Within r2SCAN+rVV10 shifted to the HSE06 gap, NaSrNpBr6 [No. 163] is found to have a n⊥c (λ = 589 nm) of 1.77 and a c-axis refractive index at 589 nm of 1.75.